DFT-r2SCAN gives a Ga atom (bonded to 5 O; to 4 O without the defect; 3.85 Å from the defect) at an O vacancy (charge +2; the missing O was bonded to 2 In and 2 Zn; nearest metals Zn at 1.6 Å, Zn at 1.9 Å, In at 2.5 Å, In at 2.6 Å and Ga at 3.0 Å) in amorphous InGaZnO4 (cooled at 270 K/ps) (remark: such values missed their lab check; a learned potential made the glass; includes a lasting rearrangement of the glass) a quadrupole coupling C_Q of ⁷¹Ga of -26.0 MHz and a field-gradient asymmetry η of 0.24.